| formula | space group | system | method | intrinsic resistivity at 300 K [μΩ-cm] | observed |
|---|---|---|---|---|---|
| CsCl-type LiAg | Pm-3m, #221 | biaxially strained by +1% in the (110) plane | DFT (PBEsol) | 7.6 | - |
| Pd | Fm-3m, #225 | biaxially strained by -1% in the (001) plane | DFT (PBEsol) | 8.1 | unstrained Pd (Fm-3m): resistivity 10.8 μΩ cm (bulk value) |